First-principles data

According to PET-OMAD-S (machine-learned potential), PbSiS4 in I-4 has a Voigt–Reuss–Hill shear modulus of 10.15 GPa, a Young's modulus (Voigt–Reuss–Hill average) of 24.81 GPa, a stiffness matrix element C11 of 28.41 GPa, a stiffness matrix element C12 of -2.09 GPa, a stiffness matrix element C13 of 16.98 GPa and a stiffness matrix element C33 of 36.87 GPa. According to OFR2, hexagonal Ni5Ta in P-62m, no. 189 (-3% uniaxial strain parallel to [0001]) has a volume of 11.3 Å³/atom. According to HSEsol, orthorhombic Ag4Au3 in Immm, no. 71 (+2.4% uniaxial strain parallel to [010]) has a theoretical band gap Eg of 0.00 eV. At the SevenNet-l3i5 (machine-learned potential) level, tetragonal Ag4LiBr5 in I4/m, no. 87 shows a volume of 24.5 Å³/atom. According to HSE, orthorhombic SnGa2Sr3Si in Imm2, no. 44 has a B0 of 42 GPa. At the PET-OMat-S (machine-learned potential) level, tetragonal ZnK2O2 in I4/mmm, no. 139 shows a volume of 21.1 Å³/atom. According to r²SCAN, monoclinic RbCsH4N2 in Pm, no. 6 (ε_biax = +1.5% in the (001) plane) has a volume of 17.0 Å³/atom. At the GFN1-xTB (tight binding) level, hexagonal MoZrSe4 in P-6m2, no. 187 (remark: doubtful: it relaxed to a cell whose proportions differ from the given one's by over 8%) shows a lowest zone-centre optic mode frequency (negative when imaginary) of 10.89 1/cm. At the GW (G0W0@HSE06) level, AuAlSe2 in I-42d shows a theoretical direct band gap of 1.384 eV. At the PET-OMat-S (machine-learned potential) level, Hg2SeTe in R3m shows a volume of 33.9 Å³/atom. At the evGW0@r2SCAN level, monoclinic Zn2Si2PAs3 in C2, no. 5 (ε_biax = +3% in the (001) plane) shows a theoretical band gap Eg of 1.56 eV. According to r2SCAN+D3(BJ), orthorhombic Al2Cd2O5 in Ima2, no. 46 has a volume of 11.0 Å³/atom. According to GGA-PBEsol, trigonal TlPbRbBr6 in P312, no. 149 (remark: without LO-TO splitting) has a maximum zone-center phonon frequency (no LO-TO splitting) of 145 1/cm. According to BEEF-vdW, monoclinic GaAl2Zn6V3 in C2/m, no. 12 (at p = 8 GPa) has a volume of 13.5 Å³/atom. According to r²SCAN, tetragonal SnLa4Se3 in I4/mmm, no. 139 (uniaxial strain ∥ [100]: +1.6%, transverse dimensions constant) has a DOS near EF (about ±0.2 eV) of 0.447 states/eV per atom, a strain energy per atom of 3.542 meV atom⁻¹ and an axial stress under uniaxial loading (tensile positive) of 2.227 GPa. According to HSE, tetragonal LaIrGe2Sn in I4mm, no. 107 has a volume of 21.5 Å³/atom. At the PET-MAD-S 1.6 (machine-learned potential) level, triclinic Ga2CdZn3P2N8 in P1, no. 1 (remark: without LO-TO splitting) shows a maximum zone-center phonon frequency (no LO-TO splitting) of 935 1/cm. At the GGA-PBEsol level, monoclinic InCu in C2/m, no. 12 shows a DOS near EF (about ±0.2 eV) of 0.249 states/eV per atom, a mean carrier speed at the Fermi energy of 11.13 10⁵ m/s, an isotropically averaged Drude plasma energy of 7.544 eV and a direction-averaged resistivity scaling figure of merit (ρ0λ) of 10.83 10⁻¹⁶ Ω m². According to PET-MAD-S 1.6 (machine-learned potential), orthorhombic Hg2Cd3S4Te in Imm2, no. 44 (ε_biax = +1.5% in the (100) plane) has a volume of 27.8 Å³/atom. According to SCAN, SrMgYWO6 in Cm has a DOS near EF (about ±0.2 eV) of 0.453 states/eV per atom. At the r²SCAN level, hexagonal Ir3Co2Ti3 in P-62m, no. 189 (-2.4% uniaxial strain parallel to [0001]) shows a lowest zone-centre optic mode frequency (negative when imaginary) of 86.84 1/cm. At the PET-MAD-S 1.6 (machine-learned potential) level, rhombohedral Bi2BeK2Cs2 in R-3m, no. 166 (remark: without LO-TO splitting) shows a maximum zone-center phonon frequency (no LO-TO splitting) of 672 1/cm. According to HSE, rhombohedral IrAuS2 in R-3m, no. 166 (+1% uniaxial strain parallel to [0001]) has a theoretical band gap Eg of 2.07 eV. At the B3LYP level, rhombohedral CdHg4SeTe4 in R3m, no. 160 shows a theoretical band gap Eg of 0.23 eV. According to PET-OMat-S (machine-learned potential), monoclinic In2TlCsI4 in P2/m, no. 10 has a volume of 48.2 Å³/atom. At the SevenNet-l3i5 (machine-learned potential) level, monoclinic NiRhRu2 in P2/m, no. 10 shows a formation energy of 0.13 eV/atom. At the PBE0 level, monoclinic Al2CaSrSi2O8F2 in C2, no. 5 shows a theoretical band gap Eg of 7.89 eV. According to SG4, orthorhombic Ga2In2AsSb3 in Pmm2, no. 25 (ε_biax = +2% in the (100) plane) (remark: without LO-TO splitting) has a maximum zone-center phonon frequency (no LO-TO splitting) of 216 1/cm. At the GGA-PBEsol level, rhombohedral ordered GaP0.5Sb0.5 in R3m, no. 160 (-1.2% uniaxial strain parallel to [0001]) shows a DOS near EF (about ±0.2 eV) of 0.041 states/eV per atom, a strain energy per atom of 1.346 meV atom⁻¹ and an axial stress under uniaxial loading (tensile positive) of -1.480 GPa. At the HSE06+D3(BJ) level, monoclinic IO2F in Cc, no. 9 (remark: doubtful: it relaxed to a cell whose proportions differ from the given one's by over 8%; without LO-TO splitting) shows a maximum zone-center phonon frequency (no LO-TO splitting) of 921 1/cm. According to rigid-ion Morse (force field), Sr2SnO4 in Cmce (-1% biaxial strain in the (100) plane) (remark: doubtful; without LO-TO splitting) has a maximum zone-center phonon frequency (no LO-TO splitting) of 768 1/cm. According to HSE, orthorhombic CGe5Si2 in Pmm2, no. 25 has a volume of 18.8 Å³/atom.